First-principles data

Calculations on one impact of a neutral 5 eV Cl atom on surface-fluorinated monoclinic HfO2(-111) (F areal density 18.3 nm⁻²) (incidence along the surface normal, impact parameter 1.14 Å with respect to F at height 1.0 Å and 1.30 Å with respect to Hf at depth 0.5 Å, surface temperature 0 K, depth counted downward from the top host atom) with r²SCAN molecular dynamics (remark: the total energy wasn't well conserved; one trajectory, not a mean) yield a projectile KE after 1.3 fs of 5.05 eV, a projectile KE after 13.3 fs of 5.07 eV, a projectile KE after 25.4 fs of 4.69 eV, a projectile KE after 36.8 fs of 3.05 eV, a projectile KE after 39 fs of 2.74 eV and a projectile KE after 60.8 fs of 1.20 eV. Calculations on one impact of a neutral 25 eV Ar atom on (2×1)-reconstructed silicon (100) surface with one fluorine atom bonded to each dimer atom (incident along the normal, aimed at a point 0.1 Å from the highest Si atom, on a line that passes 0.59 Å from F 1.5 Å above the top and 0.10 Å from Si at the top, slab at 0 K, depths below the host's highest atom, negative above it) with r²SCAN molecular dynamics (remark: one trajectory, not a mean) yield a projectile KE after 42.2 fs of 4.30 eV, a projectile KE after 61.6 fs of 0.90 eV, a projectile KE after 103.5 fs of 0.38 eV, a projectile KE after 146.3 fs of 0.53 eV, a projectile KE after 215.3 fs of 0.80 eV and a projectile KE after 247.4 fs of 0.79 eV. With r²SCAN molecular dynamics, we obtain for one impact of a neutral 50 eV Ar atom on initially bare Cu(111), after adding 9.1 Cl per nm² (incident along the normal, aimed at a point 0.1 Å from the middle of the widest gap between the top atoms, on a line that passes 0.09 Å from Cu 0.5 Å below the top and 1.39 Å from Cu 2.5 Å below the top, slab at 0 K, depths below the host's highest atom, negative above it) (remark: the pseudopotentials make the closest collision's repulsion too high; one trajectory, not a mean) a projectile KE after 0.8 fs of 50.06 eV, a projectile KE after 5 fs of 50.02 eV, a projectile KE after 9.2 fs of 49.81 eV, a projectile KE after 13.4 fs of 48.78 eV, a projectile KE after 17.8 fs of 35.40 eV and a projectile KE after 20.9 fs of 5.26 eV. Calculations on one impact of a neutral 6.8 eV Xe atom on uncovered Pt(111) substrate (impact at 45° to the surface normal on a slab at 0 K, incoming line at perpendicular distances of 0.88 and 1.29 Å from two uppermost Pt atoms, depth positive below the highest host atom and negative above) with r²SCAN molecular dynamics (remark: one trajectory, not a mean) yield a projectile KE after 1.3 fs of 6.87 eV, a projectile KE after 24 fs of 6.91 eV, a projectile KE after 44.4 fs of 6.92 eV, a projectile KE after 64.8 fs of 6.75 eV, a projectile KE after 85.8 fs of 6.17 eV and a projectile KE after 108.5 fs of 4.20 eV. Calculations on one impact of a neutral 25 eV Cl atom on rearranged form of amorphous SiO2 with F (projectile launched perpendicular to the surface, aimed to miss fluorine 1.4 Å deep by 0.56 Å and silicon 2.3 Å deep by 0.92 Å, 0 K substrate, depths taken from the highest host atom, negative above it) with r²SCAN molecular dynamics (remark: one trajectory, not a mean; a learned potential made the glass) yield a projectile KE after 39.7 fs of 2.29 eV, a projectile KE after 60.7 fs of 0.96 eV, a projectile KE after 102.2 fs of 0.48 eV, a projectile KE after 140.7 fs of 0.88 eV, a projectile KE after 176.7 fs of 0.44 eV and a projectile KE after 218.7 fs of 0.21 eV. With r²SCAN molecular dynamics, we obtain for one impact of a neutral 15 eV Ar atom on NH2- and NH-containing a-Si3N4 in a rearranged atomic configuration (incident along the normal, aimed at a point 0.1 Å from the highest Si atom, on a line that passes 0.60 Å from H 0.7 Å above the top and 0.66 Å from N at the top, slab at 0 K, depths below the host's highest atom, negative above it) (remark: the total energy wasn't well conserved; one trajectory, not a mean; a learned potential made the glass) a projectile KE after 51.3 fs of 2.78 eV, a projectile KE after 76 fs of 0.40 eV, a projectile KE after 111.7 fs of 1.13 eV, a projectile KE after 134.9 fs of 2.00 eV, a projectile KE after 170.3 fs of 3.01 eV and a projectile KE after 186.9 fs of 3.02 eV. With r²SCAN molecular dynamics, we obtain for one impact of a neutral 25 eV He atom on uncovered W(100) substrate (normal incidence, impact parameters 0.70 Å to top-layer W and 1.64 Å to W at depth 1.5 Å, slab at 0 K, depth measured from the topmost host atom, positive inward) (remark: one trajectory, not a mean) a projectile KE after 10.8 fs of 20.36 eV, a projectile KE after 12.8 fs of 21.50 eV, a projectile KE after 19 fs of 21.54 eV, a projectile KE after 25 fs of 22.19 eV, a projectile KE after 31.1 fs of 23.48 eV and a projectile KE after 36.9 fs of 23.88 eV.